Calculated properties

According to HSE06 on r2SCAN geometries, Ni substituting for Si at the Si core of a 90° Shockley partial in SiC in F-43m (Burgers vector 1/6⟨112⟩, line along ⟨110⟩, glide plane (111), core structure: glide set, with the double-period reconstruction, one defect per 12.3 Å of line) (remark: the same calculation in r2SCAN missed its lab check in Si) has a binding energy to the dislocation (positive = attractive) for a mid-gap Fermi level, charge state 0 at the core and -1 in the bulk of 2.40 eV, a binding energy to the dislocation in charge state +2 (positive = attractive) of 3.97 eV, a binding energy to the dislocation in charge state +1 (positive = attractive) of 3.01 eV, a binding energy to the dislocation in charge state 0 (positive = attractive) of 2.59 eV and a binding energy to the dislocation in charge state -1 (positive = attractive) of 1.91 eV.
According to HISS, a regular Si-Si bond with added H and F near the interface of Si4O5N2 on Si(001) (1.0 Å deep in Si, measured from interface 1) (remark: one site in one model; not checked against measurements) has a passivation reaction energy (negative if exothermic) exchanging atoms with H2 molecules and F2 molecules at a Fermi level at mid-gap of Si of -4.25 eV and a passivation reaction energy (negative if exothermic) from HF (Fermi level at mid-gap of Si) of -1.21 eV.
According to DD-PBE0 on HSE06 geometries, Ir_i in alpha-Al2O3 (charge 0, spin 1/2, about C1 symmetry, nucleus: Ir with 5 O at 2.01 to 2.48 Å and 1 Al at 2.18 Å, part of the defect and with the most spin) (remark: transition-metal guests' couplings missed their lab check; this charge is never the stable one; the orbital term is left out, and may be large; the isotropic part lacks core polarization) has an anisotropic ¹⁹³Ir hyperfine constant b (A∥ = a + 2b) of -24.7 MHz.
According to HSE06 on r2SCAN geometries, an O atom (bonded to 3 Ga and 1 Zn at 1.88 to 2.28 Å) in amorphous Ga-Zn oxide (Ga:Zn = 2:1) (defect-free, quenched sample 5) (remark: such values missed their lab check; a learned potential made the glass) has a ¹⁷O quadrupole coupling constant (C_Q) of -3.57 MHz.
According to transition-state theory on PBEsol, a single Mn adatom on Rh(111) under 3% of biaxial tension (remark: not checked against measurements; only a scale, as the barrier is under 3 kT) has an adatom hop rate per path along the easy diffusion direction at 400 °C of 1.4e+11 s⁻¹.
According to r2SCAN+rVV10 + transition-state theory with a kT/h prefactor, a C dangling bond (backed by three Si) near the interface of SiO2 on the polar faces of 4H-SiC (model 4) (0.7 Å into the 4H-SiC from interface 2, the C face, (000-1), of 4H-SiC against SiO2, total charge 0, reaction: C• + H2 → C-H + H) (remark: one path at one site in one model; the same calculation in HSE06 missed its lab check) has a log10 of the ZPE-corrected forward rate constant in s⁻¹ at 125 °C of 9.1, a log10 of the ZPE-corrected forward rate constant in s⁻¹ at 400 °C of 10.9, a log10 k_−1 (k_−1 in s⁻¹, reverse step, ZPE-corrected) at 125 °C of 10.7 and a log10 k_−1 (k_−1 in s⁻¹, reverse step, ZPE-corrected) at 400 °C of 11.8.
According to rev-vdW-DF2, a bilayer of MoSiGeN4 (N-Si-N-Mo-N-Ge-N from the bottom) in AbBcBbA BaAcAaB stacking (stacking notation starts at the bottom, capitals mark anions) (remark: not checked against measurements) has a valence band edge Ev relative to the vacuum above the top surface of -5.942 eV and a CBM energy referenced to the top-surface vacuum level of -5.191 eV.
According to PBEsol + spin-orbit coupling + Landauer transport, Ag at the Σ5 (310)[001] symmetric tilt grain boundary in bcc W (substituting for W, 3.15 solute atoms per nm²) (remark: the same calculation in r2SCAN missed its lab check on pure metals' clean boundaries; may not be converged) has an impurity-induced excess boundary resistance (resistance × area) of 0.47 fΩ m², an area-specific resistance of 1.71 fΩ m², an electron reflection coefficient R (mean) of 58.0 % and a Landauer conductance per unit cross-sectional area of 0.3388 ×10¹⁵ S/m².
According to HSE06 + one-dimensional multiphonon theory, Bi_Y in bixbyite Y2O3 (Y site in a shell of 6 O, mean radius 2.28 Å, charge states +2 and +1 with net moments of 0 μB and 1 μB respectively) (remark: one charge is never the lowest (negative U); the host also self-traps holes; such values missed their lab check badly, and real capture can be far faster) has a σp (direct multiphonon, 300 K, q = +1) of 5.8e-21 cm², a σp (direct multiphonon, 150 K, q = +1) of 3.2e-22 cm², a σp (direct multiphonon, 450 K, q = +1) of 2.7e-20 cm², a hole trapping coefficient at 300 K via direct multiphonon emission, trap charge state +1 prior to capture of 4e-14 cm³/s and a local Arrhenius activation energy of the cross-section for capturing a hole at charge +1, near 300 K of 0.10 eV.
At the r2SCAN+rVV10 level, a C atom (in C4H13N2OZr; bonded to 3 H and N; one of 4 alike) of the adsorbed product of the step O-Zr(NMe2)3* + H2O → O-Zr(NMe2)2(OH)* + HNMe2 (earlier: Zr(NMe2)4 binds at O-H and loses NMe2 as HNMe2) on (0001)-oriented hexagonal La2O3 with a hydroxylated surface carrying 10.0 OH sites per nm² (coverage 0.83 × 10¹⁴ cm⁻²) (remark: one of several forms of this termination; the surface is metastable, as it has a lower form; the product may have lower forms) shows a minimum C–H bond length of 1.09 Å, a maximum C–H bond length of 1.10 Å, a d(C–N) of 1.45 Å and a Δz above the uppermost heavy atom of the adsorbate-free surface of 3.7 Å.
At the r2SCAN ΔSCF on r2SCAN+rVV10 geometries level, a C atom (bonded to 2 H and 2 C; one of 2 alike) of intact adsorbed tricarbonyl(1,3-cyclohexadiene)ruthenium on adsorbate-free Cu(111) (coverage 1.14 × 10¹⁴ cm⁻²) (remark: not checked against measurements; partly dissociated, with a bond stretched by over 18%; at best metastable, as a reacted form is lower; a charge-transfer final state, so the main line may lie higher) shows a core-level C 1s binding-energy shift (relative to C bonded to 2 H and 2 C in gaseous Ru(chd)(CO)3, after adding the adsorbate-free surface's work function) of -0.91 eV and a final-state (screening) part of the C 1s shift (relative to C bonded to 2 H and 2 C in gaseous Ru(chd)(CO)3, after adding the adsorbate-free surface's work function) of -1.71 eV.
According to DFT (r2SCAN), Cd_Ge in rutile GeO2 in P42/mnm has a Bader charge on Cd for defect charge state q = 0 of 1.61 e and a Bader charge on Cd for defect charge state q = -2 of 1.39 e.
At the HSE06 ΔSCF level, an added Cl atom (bonded to 1 Zn at 2.36 Å and 1 Al at 2.49 Å with an angle of 141°; 0.5 Å into the amorphous InGaZnO4 from the interface) at an O vacancy with added 2 Cl (charge +2; 1.2 Å into the amorphous InGaZnO4 from the interface) in a stack of amorphous Al2O3 film on amorphous InGaZnO4 (remark: atoms' shifts narrowly missed their lab check; one small model of the interface; includes a wider rearrangement of the stack) shows a Cl 2p3/2 photoelectron binding energy Eb (from the a-InGaZnO4 valence-band top, scale anchored to one experimental line) of 196.46 eV.
At the rev-vdW-DF2 level, Hf(cyclo[CCHCHCHCH])Cp(NH)Cl adsorbed on Hf/N-terminated HfN(100) shows a total net Bader charge summed over the adsorbate atoms of -1.44 e, a work function shift on adsorption at 1 adsorbate per 1.54 nm² of 0.25 eV and a harmonic ν_max of the adsorbate of 3420 cm^-1.
At the DFT (r2SCAN) level, Li-Ta co-doped wurtzite GaN with 4.17% Li and 4.17% Ta on the cation sites (fully relaxed, single Ga44Li2Ta2N48 SQS, single domain) (remark: not checked against measurements) shows a stiffness coefficient C11 of 333 GPa, a stiffness coefficient C12 of 126 GPa, a stiffness coefficient C13 of 94 GPa, a stiffness coefficient C33 of 355 GPa and a stiffness coefficient C44 of 90 GPa.
According to hybrid DFT (HSE06), the Ga_Zr-Nb_Zr associate in monoclinic ZrO2 (charge +1, spin 1/2, about C1 symmetry, nucleus: Nb with 7 O at 1.93 to 2.31 Å, part of the defect, 4.1 Å from the atom with the most spin) (remark: a lower, rearranged state exists) has a Voronoi spin population of the atom of 0.000 electrons.
At the optB88-vdW//rev-vdW-DF2 level, the Langmuir–Hinshelwood step H2* + I* → HI* + H* on I-precovered (6.0 I per nm²) Al/Sc-terminated Al3Sc(111) (in-plane cell area 1.16 nm²) (remark: not checked against measurements) shows a ΔE_rxn (species adsorbed separately) of 0.59 eV.
At the DLPNO-CCSD(T)/CBS//B3LYP-D4 plus ωB97M-V/SMD solvation level, the reaction CH3C(O)OOH + Si(OH)3(SiH(SiH3)2) ⟶ CH3COOH + Si(OH)3(OSiH(SiH3)2) (aqueous) (1 mol dm⁻³ in pure water, undissociated forms, no explicit solvent) (remark: checked against only a few measurements) shows a ΔrG(25 °C) of -529.7 kJ/mol.
According to DFT (r2SCAN), an O atom (bonded to 3 Ga; to 1 In and 3 Ga without the defect; 2.50 Å from the defect) at an O vacancy holding one H (charge -1; as H on metal; the missing O was bonded to 3 Ga; nearest metals Ga at 1.9 Å, Ga at 2.1 Å, Ga at 2.4 Å, Ga at 2.7 Å and Ga at 3.4 Å) in a-In-Ga-O (cation ratio In:Ga = 1:2) (remark: such values missed their lab check; a learned potential made the glass; it may ionize in a larger cell; metals trap two of the electrons, and in HSE06 such forms are almost never as stable as charge +1) has a ¹⁷O quadrupole coupling constant (C_Q) of -3.95 MHz and a quadrupolar asymmetry parameter ηQ of 0.89.
At the harmonic transition-state theory on rev-vdW-DF2 level, the reaction CH3CHOH* → CH3CHO* + H* on Pt(111) (remark: this method missed its lab check on barriers) shows a log10 of the forward rate coefficient in s⁻¹ at 200 °C of 8.6, a log10 of the forward rate coefficient in s⁻¹ at 300 °C of 9.6, a log10 of the forward rate coefficient in s⁻¹ at 400 °C of 10.3 and a log10 of the reverse rate constant in s⁻¹ at 300 °C, per site at unit coverages of 12.1.
At the ωB97M-V//r2SCAN+rVV10 level, the reaction GeH4(g) → GeH3* + H* (dissociative adsorption; GeH3 goes to the In atom and H to the As atom) at two bonded surface atoms (bare In and bare As) on InAs(110) surface without adsorbates (A = 1.57 nm² per surface cell) (remark: not checked against measurements) shows a ΔE_ads before reaction (negative if bound) of -0.37 eV, a product energy referenced to the separated reactants of -0.21 eV and a reaction energy at the most stable site found, from separated reactants to product of -0.57 eV.
At the r2SCAN+rVV10//rev-vdW-DF2 level, the SiI2-elimination step cyclo[CH(SiI2)CHCHCHCH]* → (Cp)* + SiI2* on a Si/Ti-terminated C54-TiSi2(131) slab (cell axes ordered a < b < c) (remark: the same calculation in rev-vdW-DF2 missed its lab check) shows a forward activation barrier from the adsorbed reactant of 0.79 eV.
At the r2SCAN+rVV10 level, the etch step (*O)2SiF2 + HF(g) → (*O)SiF3 + *OH (HF breaking the Si-O back bond; once the site has reacted with 1 HF) on amorphous SiO2 with 1.4 free OH per nm² (at the Si that starts bonded to F at 1.58, F at 1.58, O at 1.59 and O at 1.61 Å, whose 1.59 Å bond breaks, 1.45 nm² cell) (remark: one patch of a glass that a learned potential made; one site of one small amorphous model; other bonds change too; the product has a lower form; the surface is metastable, as it has a lower form) shows a final-state length of the newly formed Si–F bond of 1.56 Å and a final-state length of the newly formed O–H bond of 0.96 Å.
At the DFT (r2SCAN) level, the Ti_Hf-Zr_Hf associate in m-HfO2 (net charge 0 e) (remark: such values missed their lab check) shows an initial-state ΔEB(O 1s) w.r.t. perfect crystal (one atom at r = 2.9 Å from defect center, 2nd highest value of 3 site types at this r) of 0.12 eV, an O 1s binding energy shift from the defect-free crystal in the initial-state approximation, for one atom 2.9 Å from the defect centre (highest value of 3 site types at this distance) of 0.18 eV, an initial-state O 1s BE shift vs. pristine bulk (one atom, 3.2 Å from defect center) of 0.01 eV, an initial-state O 1s BE shift vs. pristine bulk (one atom, 3.7 Å from defect center) of 0.02 eV, an initial-state O 1s BE shift vs. pristine bulk (one atom, 3.8 Å from defect center) of -0.10 eV and an initial-state O 1s BE shift vs. pristine bulk (one atom, 4.0 Å from defect center) of 0.00 eV.